Simulation summary

Q: What does r²SCAN+U+rVV10 give for orthorhombic BrCl<sub>2</sub>Fe in Imma?
A: The volume is 26.0 Å^3/atom.